{"formula": "CrB-type CaSi", "sg": "Cmcm", "xc": "r2SCAN", "minimum over directions of the r2SCAN phonon-limited resistivity ρ at 300 K [micro-ohm cm]": 23.69, "resistivity anisotropy ρ_max/ρ_min (r2SCAN)": 2.89, "phonon-limited resistivity at 77 K from the Ziman formula (r2SCAN) [micro-ohm cm]": 3.74, "temperature coefficient of resistivity (TCR) due to electron-phonon scattering at 300 K, calculated with r2SCAN [% per K]": 0.392, "τ_Drude (300 K, r2SCAN) [fs]": 18.1, "intraband plasma energy at the r2SCAN level [eV]": 2.71}
{"formula": "IrMgPm", "sg": "#11", "xc": "r2SCAN", "minimum over directions of the r2SCAN phonon-limited resistivity ρ at 300 K [micro-ohm cm]": 24.67}
{"formula": "V₂H", "sg": "#12", "xc": "r2SCAN", "minimum over directions of the r2SCAN phonon-limited resistivity ρ at 300 K [micro-ohm cm]": 17.92}
{"formula": "Ru₃HfDy₂", "sg": "#123", "xc": "r2SCAN", "minimum over directions of the r2SCAN phonon-limited resistivity ρ at 300 K [micro-ohm cm]": 5.87, "resistivity anisotropy ρ_max/ρ_min (r2SCAN)": 1.08, "phonon-limited resistivity at 77 K from the Ziman formula (r2SCAN) [micro-ohm cm]": 1.09, "temperature coefficient of resistivity (TCR) due to electron-phonon scattering at 300 K, calculated with r2SCAN [% per K]": 0.352, "τ_Drude (300 K, r2SCAN) [fs]": 22.1, "intraband plasma energy at the r2SCAN level [eV]": 6.07}
{"formula": "SnPd₃Mg₆", "sg": "#123", "xc": "r2SCAN", "minimum over directions of the r2SCAN phonon-limited resistivity ρ at 300 K [micro-ohm cm]": 8.43, "resistivity anisotropy ρ_max/ρ_min (r2SCAN)": 1.13, "phonon-limited resistivity at 77 K from the Ziman formula (r2SCAN) [micro-ohm cm]": 1.68, "temperature coefficient of resistivity (TCR) due to electron-phonon scattering at 300 K, calculated with r2SCAN [% per K]": 0.352, "τ_Drude (300 K, r2SCAN) [fs]": 12.7, "intraband plasma energy at the r2SCAN level [eV]": 6.62}
{"formula": "Zn₂CuNi₂La", "sg": "#65", "xc": "r2SCAN", "minimum over directions of the r2SCAN phonon-limited resistivity ρ at 300 K [micro-ohm cm]": 12.61, "resistivity anisotropy ρ_max/ρ_min (r2SCAN)": 1.78, "phonon-limited resistivity at 77 K from the Ziman formula (r2SCAN) [micro-ohm cm]": 3.20, "temperature coefficient of resistivity (TCR) due to electron-phonon scattering at 300 K, calculated with r2SCAN [% per K]": 0.352, "τ_Drude (300 K, r2SCAN) [fs]": 12.6, "intraband plasma energy at the r2SCAN level [eV]": 4.67}
{"formula": "Ir₂HfMg", "sg": "#225", "xc": "r2SCAN", "minimum over directions of the r2SCAN phonon-limited resistivity ρ at 300 K [micro-ohm cm]": 9.81, "resistivity anisotropy ρ_max/ρ_min (r2SCAN)": 1.00, "phonon-limited resistivity at 77 K from the Ziman formula (r2SCAN) [micro-ohm cm]": 1.66, "temperature coefficient of resistivity (TCR) due to electron-phonon scattering at 300 K, calculated with r2SCAN [% per K]": 0.360, "electron mean free time in the Drude model at 300 K [fs]": 219.6, "intraband plasma energy at the r2SCAN level [eV]": 1.51}
{"formula": "MgCa₃O", "sg": "#221", "xc": "r2SCAN", "minimum over directions of the r2SCAN phonon-limited resistivity ρ at 300 K [micro-ohm cm]": 16.45, "resistivity anisotropy ρ_max/ρ_min (r2SCAN)": 1.00, "phonon-limited resistivity at 77 K from the Ziman formula (r2SCAN) [micro-ohm cm]": 2.44, "temperature coefficient of resistivity (TCR) due to electron-phonon scattering at 300 K, calculated with r2SCAN [% per K]": 0.366, "τ_Drude (300 K, r2SCAN) [fs]": 19.7, "intraband plasma energy at the r2SCAN level [eV]": 3.88}
{"formula": "Ti4GeB4N", "sg": "R3m", "xc": "r2SCAN", "minimum over directions of the r2SCAN phonon-limited resistivity ρ at 300 K [micro-ohm cm]": 20.13, "resistivity anisotropy ρ_max/ρ_min (r2SCAN)": 1.52, "phonon-limited resistivity at 77 K from the Ziman formula (r2SCAN) [micro-ohm cm]": 1.87, "phonon-limited (1/ρ)(dρ/dT) at T = 300 K [% per K]": 0.454, "τ_Drude (300 K, r2SCAN) [fs]": 13.8, "intraband plasma energy at the r2SCAN level [eV]": 3.94}
{"formula": "Ga₂ZnHf", "sg": "#139", "xc": "r2SCAN", "minimum over directions of the r2SCAN phonon-limited resistivity ρ at 300 K [micro-ohm cm]": 19.38, "resistivity anisotropy ρ_max/ρ_min (r2SCAN)": 1.37, "phonon-limited resistivity at 77 K from the Ziman formula (r2SCAN) [micro-ohm cm]": 3.82, "temperature coefficient of resistivity (TCR) due to electron-phonon scattering at 300 K, calculated with r2SCAN [% per K]": 0.353, "τ_Drude (300 K, r2SCAN) [fs]": 12.4, "intraband plasma energy at the r2SCAN level [eV]": 4.30}
{"formula": "Be₃Ni₂Si", "sg": "#160", "xc": "r2SCAN", "minimum over directions of the r2SCAN phonon-limited resistivity ρ at 300 K [micro-ohm cm]": 24.51}
{"formula": "TbScB4", "sg": "P6/mmm", "xc": "r2SCAN", "minimum over directions of the r2SCAN phonon-limited resistivity ρ at 300 K [micro-ohm cm]": 12.84, "resistivity anisotropy ρ_max/ρ_min (r2SCAN)": 1.11, "phonon-limited resistivity at 77 K from the Ziman formula (r2SCAN) [micro-ohm cm]": 1.01, "phonon-limited (1/ρ)(dρ/dT) at T = 300 K [% per K]": 0.492, "τ_Drude (300 K, r2SCAN) [fs]": 13.2, "intraband plasma energy at the r2SCAN level [eV]": 5.29}